Simulation summary

Ni7PdSi4 (No. 164), P = 5 GPa by MS2 -> theoretical E_gap 0.00 eV
CuPt-type In0.5Ga0.5P by PBEsol -> a-axis length 3.998 Å, c-axis length 19.68 Å, theoretical density 4.507 g/cm³, average nearest-neighbor distance 2.402 Å, d_min(In–first shell) 2.494 Å, largest In–ligand distance in the first coordination shell 2.542 Å
ordered Cd0.5Hg0.5S0.5Te0.5 (No. 156), (0001)-plane biaxial strain: -0.5% by Stillinger-Weber (force field) (remark: without LO-TO splitting) -> highest Γ-point phonon frequency 331 1/cm
InCsCl4 (No. 137), (001)-plane biaxial strain: -1.5% by HSE06@PBE -> theoretical minimum direct energy gap 5.205 eV
Ba2HfNbO6 (P4/mmm) by SevenNet-l3i5 (machine-learned potential) -> formation energy from the elements -3.05 eV/atom
CdPdLu4 (No. 216), with the lattice vectors of Lu4NiCd by PBEsol -> average nearest-neighbor distance 2.874 Å, average Pd-site bond length (6 nearest neighbors) 2.744 Å
ZnHf (No. 221) by optB86b-vdW (remark: without LO-TO splitting) -> highest Γ-point phonon frequency 165 1/cm
CrZrTiN3 (No. 156) by PBE -> magnetic moment per atom 0.00 μB per atom
GaAl4BN6 (P3m1) by PBE -> theoretical minimum direct energy gap 3.422 eV
ordered Hf0.5Zr0.25Ti0.25S2 (No. 111), P = 10 GPa by LDA -> volume per atom 17.5 Å³ per atom
ZnSnTe2 (No. 123) by PBE -> a-axis length 3.859 Å, c-axis length 7.115 Å, theoretical density 6.886 g/cm³, average nearest-neighbor distance 3.232 Å
ordered BiTeCl0.5I0.5 (No. 156) by PET-OMAD-S+D3(BJ) (machine-learned potential) -> lowest optical-branch frequency at the BZ center (negative for an imaginary mode) 23.19 1/cm